DFT results

crystal  space group  functional  enthalpy of mixing ΔH_mix from the Imm2 end members Cu2GeS3 and Ag2GeS3 [meV/atom]
AgCuGeS3  P1, #1  PET-OMAD-S (machine-learned potential)  0.643